First-principles data

pristine Cu(111), reaction [C4H9S]* + Ru(EtCp)2 → EtCp* + [C4H9S]Ru(EtCp) (Ru(EtCp)2 = bis(ethylcyclopentadienyl)ruthenium) at a full inhibitor layer of butanethiol (bound by BuSH → C4H9S* + ½ H2; 6.1 per nm²), less one molecule per cell,, in-plane cell area 1.48 nm², pressure of the gas 10 Pa by transition-state theory on r2SCAN+rVV10 (remark: not checked against measurements; a higher saddle may lie on the way; an inhibitor lifts off the surface, over an unknown barrier; an unconfirmed saddle; includes a rearrangement of the surface; the top may be a constrained point on the way into the layer; with estimated vibrations) -> lg(A/s⁻¹) for the forward reaction of the adsorbed reactant, T = 250 °C 13.9, log10 of the forward rate constant from the adsorbed state (s⁻¹) at 250 °C -13.0
hydroxyl-covered (-111) face of monoclinic-phase HfO2 with 2.3 singly coordinated and 2.3 bridging OH species per nm², reaction SiMe3(NMe2) → SiMe3* + NMe2* (with further changes of bonds; SiMe3(NMe2) = (dimethylamino)trimethylsilane), in-plane cell area 1.31 nm², pressure of the gas 10 Pa by transition-state theory on r2SCAN+rVV10 (remark: this method missed its lab check on sticking probabilities; a lower path may exist; with estimated vibrations) -> lg(A/s⁻¹) for the forward reaction of the adsorbed reactant, T = 250 °C 12.7, log10 of the forward rate constant from the adsorbed state (s⁻¹) at 250 °C 0.9
bare TiN(100), reaction [C2H6N]* + WCl5 → Cl* + [C2H6N]WCl4* at a full inhibitor layer of bis(dimethylamino)dimethylsilane (bound by SiMe2(NMe2)2 → SiC4H12N* + C2H6N*; 1.1 per nm²), 1.78 nm² cell, gas at 10 Pa by transition-state theory on r2SCAN+rVV10 (remark: not checked against measurements; from a constrained structure, not a true saddle; its electronic state is in doubt; the constraint may raise the top; the top lies beyond the product, and no barrier on the way was located; with estimated vibrations) -> lg(A/s⁻¹) for the forward reaction of the adsorbed reactant, T = 400 °C 13.2
amorphous SiO2 surface with an OH density of 4.1 nm⁻², reaction [C4H7O2]* + Ru(EtCp)2 → EtCp* + [C4H7O2]Ru(EtCp) (Ru(EtCp)2 = bis(ethylcyclopentadienyl)ruthenium) at a full inhibitor layer of butanoic acid (bound by nPrCOOH + OH* → C4H7O2* + H2O; 3.4 per nm²), less one molecule per cell,, in-plane cell area 1.45 nm², pressure of the gas 10 Pa by transition-state theory on r2SCAN+rVV10 (remark: not checked against measurements; from a constrained structure, not a true saddle; one patch of a glass that a learned potential made; the slab has a lower form; with estimated vibrations) -> lg(A/s⁻¹) for the forward reaction of the adsorbed reactant, T = 250 °C 11.1, log10 of the forward rate constant from the adsorbed state (s⁻¹) at 250 °C -27.9
amorphous Si2N2O with 1.7 NH2, 3.4 OH and 3.4 NH per nm², reaction O-[C3H9Si]* + HfCl4 → O-HfCl3* + [C3H9Si]Cl at a full inhibitor layer of (dimethylamino)trimethylsilane (bound by SiMe3(NMe2) + H* → SiC3H9* + C2H7N; 2.5 per nm²), less one molecule per cell,, 1.18 nm² cell, gas at 10 Pa by transition-state theory on r2SCAN+rVV10 (remark: not checked against measurements; its edge-sharing tetrahedra may be unusually reactive; one patch of a glass that a learned potential made; the slab has a lower form; with estimated vibrations) -> lg(A/s⁻¹) for the forward reaction of the adsorbed reactant, T = 250 °C 13.1, log10 of the forward rate constant from the adsorbed state (s⁻¹) at 250 °C -3.5
amorphous Al2O3 surface with an OH density of 7.2 nm⁻², reaction [C4H12NSi]* + Mo(PhEt)2 → [C4H12NSi]Mo(PhEt)* + PhEt (Mo(PhEt)2 = bis(ethylbenzene)molybdenum) at a full inhibitor layer of bis(dimethylamino)dimethylsilane (bound by SiMe2(NMe2)2 + H* → SiC4H12N* + C2H7N; 1.8 per nm²), less one molecule per cell,, in-plane cell area 1.11 nm², pressure of the gas 10 Pa by transition-state theory on r2SCAN+rVV10 (remark: not checked against measurements; crowded by its periodic images; from a constrained structure, not a true saddle; one patch of a glass that a learned potential made; the slab has a lower form; with estimated vibrations) -> lg(A/s⁻¹) for the forward reaction of the adsorbed reactant, T = 250 °C 12.2, log10 of the forward rate constant from the adsorbed state (s⁻¹) at 250 °C -17.4
amorphous Ta2O5 surface with an OH density of 4.7 nm⁻², reaction O-H* + Ru(EtCp)2 → O-Ru(EtCp)* + EtCpH (Ru(EtCp)2 = bis(ethylcyclopentadienyl)ruthenium) at a full inhibitor layer of butylphosphonic acid (bound by BuPO3H2 + OH* → PC4H10O3* + H2O; 4.7 per nm²), less one molecule per cell,, in-plane cell area 1.27 nm², pressure of the gas 10 Pa by transition-state theory on r2SCAN+rVV10 (remark: not checked against measurements; from a constrained structure, not a true saddle; one patch of a glass that a learned potential made; the reference layer relaxed to a lower form; the slab has a lower form; with estimated vibrations) -> lg(A/s⁻¹) for the forward reaction of the adsorbed reactant, T = 250 °C 12.0, log10 of the forward rate constant from the adsorbed state (s⁻¹) at 250 °C -16.1
amorphous TiO2 surface with an OH density of 4.1 nm⁻², reaction RuCp2 → Ru(C5H5)* + C5H5* (RuCp2 = bis(cyclopentadienyl)ruthenium), in-plane cell area 1.46 nm², pressure of the gas 10 Pa by transition-state theory on r2SCAN+rVV10 (remark: this method missed its lab check on sticking probabilities; a higher saddle may lie on the way; one patch of a glass that a learned potential made; the saddle covers only part of the step; with estimated vibrations) -> lg(A/s⁻¹) for the forward reaction of the adsorbed reactant, T = 250 °C 11.6, log10 of the forward rate constant from the adsorbed state (s⁻¹) at 250 °C -10.4
pristine W(110), reaction WCl5 → WCl4* + Cl* at a full inhibitor layer of acetic acid (bound by AcOH → C2H3O2* + ½ H2; 7.4 per nm²), in-plane cell area 1.48 nm², pressure of the gas 10 Pa by transition-state theory on r2SCAN+rVV10 (remark: not checked against measurements; from a constrained structure, not a true saddle; the adsorbed precursor is ionized, so this holds only at about one per cell; with estimated vibrations) -> lg(A/s⁻¹) for the forward reaction of the adsorbed reactant, T = 400 °C 12.6, log10 of the forward rate constant from the adsorbed state (s⁻¹) at 400 °C -27.6
pristine Ru(0001), reaction HfCp(NMe2)3 → Hf(C5H5)(NMe2)2* + NMe2* (HfCp(NMe2)3 = (cyclopentadienyl)tris(dimethylamido)hafnium) at a full inhibitor layer of butylamine (bound by BuNH2 → C4H10N* + ½ H2; 2.5 per nm²), in-plane cell area 1.57 nm², pressure of the gas 10 Pa by transition-state theory on r2SCAN+rVV10 (remark: not checked against measurements; an unconfirmed saddle; the inhibitors move aside, over an unknown barrier; with estimated vibrations) -> lg(A/s⁻¹) for the forward reaction of the adsorbed reactant, T = 250 °C 8.4, log10 of the forward rate constant from the adsorbed state (s⁻¹) at 250 °C -11.8
model native oxide of Cu: Cu2O(100), bridging OH coverage 5.6 per nm², reaction HfCp2Me2 → Hf(C5H5)2Me* + Me* (with one of the surface's OH pulled off it and onto the Hf in the product's settled form, so that the unit has no bond to the surface; HfCp2Me2 = bis(cyclopentadienyl)dimethylhafnium), in-plane cell area 1.43 nm², pressure of the gas 10 Pa by transition-state theory on r2SCAN+rVV10 (remark: this method missed its lab check on sticking probabilities; with estimated vibrations) -> lg(A/s⁻¹) for the forward reaction of the adsorbed reactant, T = 250 °C 11.1, log10 of the forward rate constant from the adsorbed state (s⁻¹) at 250 °C 3.4
pristine Co(0001), reaction [C4H7O]* + Ru(EtCp)2 → EtCp* + [C4H7O]Ru(EtCp)* (Ru(EtCp)2 = bis(ethylcyclopentadienyl)ruthenium) at a full inhibitor layer of butanal (bound by butanal → C4H7O* + ½ H2; 6.1 per nm²), in-plane cell area 1.47 nm², pressure of the gas 10 Pa by transition-state theory on r2SCAN+rVV10 (remark: not checked against measurements; a structure isn't fully relaxed; a surface atom is drawn up, over an unknown barrier; from a constrained structure, not a true saddle; with estimated vibrations) -> lg(A/s⁻¹) for the forward reaction of the adsorbed reactant, T = 250 °C 13.1, log10 of the forward rate constant from the adsorbed state (s⁻¹) at 250 °C -68.7